* amorphous Al2O3 with 7.2 OH per nm², reaction O-H* + MoCl5 → O-MoCl4* + HCl at a full inhibitor layer of methanethiol (bound by MeSH + OH* → CH3S* + H2O; 4.5 per nm²), 1.11 nm² cell, gas at 10 Pa: transition-state theory on HSE06-D3(BJ)//r²SCAN+rVV10 (remark: not checked against measurements; one patch of a glass that a learned potential made; the slab has a lower form; with estimated vibrations) common logarithm of the forward reaction rate coefficient (per second, from the adsorbed state) at 400 °C -3.3
* ionizing electron–CF3CH2OCF2CHF2 collision in the gas phase that yields the CHF2CF2OCH2 cation, a neutral CF3 fragment and 2 free electrons, parent molecule: 1,1,2,2-tetrafluoroethyl 2,2,2-trifluoroethyl ether: B2GP-PLYP-D3(BJ)//ωB97X-D3(BJ) (remark: this method's mean absolute error is over its lab check's limit) E_th (thermochemical, 0 K) 11.79 eV